First-principles data

spinel cadmium aluminum oxide, V_Al^× defect, 28-atom cell, from the pure elements
functional: SevenNet-0+D3(BJ) (machine-learned potential)
defect formation energy: 10.92 eV

Sr2SbPSe6, nanosheet
functional: hybrid DFT (HSE06)
electron affinity: 4.05 eV

disilicon dinitride oxide (Cmc21), V_Si^× defect, 30-atom cell
functional: DFT (r2SCAN)
mean outward shift of the defect site's first shell of neighbours: 0.139 Å
largest shift of a host atom: 0.367 Å

WHfSe2Te2 (P-6m2)
functional: MS2
density of states within about 0.4 eV of the Fermi level: 0.426 states/eV per atom

ordered MoSe1.25S0.75, nanosheet
functional: HSEsol
remark: doubtful
ionization potential: 5.87 eV

lead(II) selenite, nanosheet
functional: MACE-MPA-0 (machine-learned potential)
energy of formation: -1.10 eV per atom

(010)-oriented ordered Hf0.2Zr0.8N surface (Immm), 6.8 Å film
functional: DFT (PBEsol)
remark: doubtful
density of states within about 0.2 eV of the Fermi level: 0.391 states/eV per atom

titanium(III) nitride (I4/mmm), V_Ti^× defect, under +3% of biaxial strain in the (001) plane, 32-atom cell, Ti-rich
functional: PET-OMAD-S (machine-learned potential)
defect formation energy: 3.85 eV